First-principles data

Calculations on the (110) surface of Mn2Au3Al (P4mm) (7.1 Å film) with optB88-vdW yield a magnetization M of 1.39 μ_B/atom.

With optB88-vdW, we obtain for the (101) surface of RhRuZr4 (#123) (thickness t = 9.4 Å) a work function φ of 3.31 eV.